DFT results

Formula & Space group & System & Functional & Remark & Result \\
\hline
an extra Co atom in amorphous GeO2 & - & charge +2, mean over cells & r2SCAN & a learned potential made the glass & Bader charge of Co at the highest-energy point of the migration path 1.42 e; net spin moment at the migration saddle point 3 μ_B; closest-atom distance from Co in the transition-state configuration for migration 1.96 Å; elastic strain energy of the glass network at the migration transition state 2.11 eV \\
hydroxyl-covered monoclinic HfO2(-111) with OH densities of 2.3 nm⁻² (terminal) and 2.3 nm⁻² (bridging) & - & Co atom (bonded to N and 3 C) of intact adsorbed Co(CO)3(NO), coverage 0.76 × 10¹⁴ cm⁻² & r2SCAN on r2SCAN+rVV10 geometries & a bond of the surface opens & initial-state Bader charge of Co (no core hole) 0.69 e; q_Bader(Co) with the core hole (hole charge included) 0.54 e; screening electrons gained by the adsorbate with the core hole (Bader count, which overstates charge transfer) 0.21 \\
TaN & P-62m & vacancy-mediated Co diffusion, on the Ta sublattice, in a pair with one Ta vacancy & r2SCAN & - & net Bader charge of the Co atom in the transition state 0.50 e; magnetic moment of Co at the transition state 1.64 μ_B; transition-state relaxation volume 2.5 Å^3; d_min(Co-N) at the TS 1.94 Å \\
excess Co atom in non-crystalline Ge2As3Se5 & - & charge q = 0, average of all cells & r2SCAN & a learned potential made the glass; the guest binds to a flaw of the glass in some cells & Bader net charge q_B of Co at the initial site of the migration path 0.41 e; M_tot (initial state of migration) 1 μ_B; Co nearest-neighbor distance before migration 2.30 Å; strain energy of the glass in the initial state of migration 1.49 eV \\
IrO2 & P42/mnm & Co_i diffusion & r2SCAN & - & Q_Bader(Co), lowest-energy state 1.16 e; magnetic moment of Co in the lowest-energy state 2.17 μ_B; defect relaxation volume in the ground state 10.6 Å^3; d_min(Co-O) in the lowest-energy configuration 1.92 Å; d_min(Co-Ir) in the lowest-energy configuration 2.49 Å \\
clean Cu(111) surface & - & Co atom (in C4CoO4; bonded to 4 C, and to 3 Cu of the surface; one of 2 alike) of reacted Co2(CO)8 (split into 2 × C4CoO4 (on Cu)), coverage 1.14 × 10¹⁴ cm⁻² & r2SCAN on r2SCAN+rVV10 geometries & other products may be lower & initial-state Bader charge of Co (no core hole) 0.47 e; q_Bader(Co) with the core hole (hole charge included) 0.36 e; screening electrons gained by the adsorbate with the core hole (Bader count, which overstates charge transfer) 0.86 \\
excess Co atom in non-crystalline Sc2O3 & - & charge q = +2, average of all cells & r2SCAN & a learned potential made the glass & Bader charge of Co at the highest-energy point of the migration path 1.17 e; net spin moment at the migration saddle point 3 μ_B; closest-atom distance from Co in the transition-state configuration for migration 1.87 Å; elastic strain energy of the glass network at the migration transition state 3.38 eV \\
single Co impurity in phosphosilicate glass at 1 P : 8 Si & - & charge state q = +3, lowest-energy site per supercell, averaged over supercells & r2SCAN & the glass is a bond-switching model; charge or spin leaves the guest in some cells; an electronic state is unsure & Bader charge of Co 1.64 e; total spin moment of the cell 3.5 μ_B \\
Au & Fm-3m & Co substituting for Au at the unstable stacking fault for 1/6[11-2] slip on (111) & r2SCAN & - & Bader charge of Co at the site nearest the fault plane 0.65 e; nearest-neighbour distance of Co at the site closest to the fault plane 2.761 Å; Bader charge of Co far from the fault 0.65 e; distance between Co and its closest neighboring atom, far from the fault 2.862 Å; relaxation volume at a bulk-like site far from the fault plane -4.2 Å^3 \\
bare Co(0001) & - & surface Co atom (bonded to 9 Co, and to Cl of the adsorbate; 0.1 Å above the adsorbate-free surface's top heavy atom; one of 4 alike) beside reacted WOCl4 (split into Cl3OW (on Co) and Cl (on Co)), coverage 1.19 per nm² & r2SCAN on r2SCAN+rVV10 geometries & other products may be lower & initial-state Bader charge of Co (no core hole) 0.13 e; q_Bader(Co) with the core hole (hole charge included) 0.00 e; on-site spin magnetic moment μ_s of Co (ground state, no core hole) 1.85 μ_B; m_spin at the Co site (core hole present) 0.53 μ_B; range of initial-state Co 2p3/2 core-level shifts among like atoms (max − min) 0.06 eV \\
extra Co in BPSG doped at 3 B and 2 P per 14 Si & - & charge q = +1, average of all cells & r2SCAN & the glass is a bond-switching model & Bader net charge q_B of Co at the initial site of the migration path 0.83 e; M_tot (initial state of migration) 2 μ_B; Co nearest-neighbor distance before migration 1.92 Å; strain energy of the glass in the initial state of migration 0.49 eV \\